According to r2SCAN, the (021) surface of Ga2BAs3 (Cc) has a specific surface energy of 0.86 J m⁻².